First-principles data

compound; symmetry; functional; volume [Å³/atom]
MnRuIr2; I4/mmm; r²SCAN; 13.8
Sr4LaMn5O15; P-1; r²SCAN+U; 11.2
Zr6AuAl; P4/mmm; r²SCAN; 20.9
La2Au12Al7; P-6; r²SCAN; 18.7
Ca4NS; P2/m; r²SCAN+rVV10; 26.8
BaPt6B3; P1; r²SCAN; 16.4
Y2RhAl8; P4/mmm; r²SCAN; 18.4
Mg3Au2Zn2; Cmmm; r²SCAN; 17.1
LiPaCl6; C2/m; r²SCAN+rVV10; 26.3
Rb2PdCl4; P4/mmm; r²SCAN+rVV10; 31.4
Mn2Ti3Nb(PO4)6; R3; r²SCAN+U; 12.8
Am4Zr3TiO14; R-3m; r²SCAN; 13.4